Calculated properties

According to RPBE, interstitial F at the coincidence interface of B20 CoSi(001) with Ti(0001) (solute coverage 1 atom per 1.15 nm², 6:15 coincidence cell, 0° rotation, Ti strained 3.4% and -0.5%) (remark: not checked against measurements; an idealized interface, with no sites tried inside the Ti; the partner has distorted; a lower, rearranged form isn't counted; the interface was relaxed in a higher electronic state) has a minimum segregation energy over all sites, referenced to an interstitial site in bulk CoSi (negative = attractive) of -5.98 eV.